DFT results

Ga2AlN3 (space group P3m1), (11-20) surface, 9.5 Å film
functional: GGA-PBEsol
conduction band minimum below the vacuum level: 3.89 eV

ScGaN2 (space group P3m1), (11-20) slab, slab thickness = 6.7 Å
functional: HSE03
conduction band minimum below the vacuum level: 2.17 eV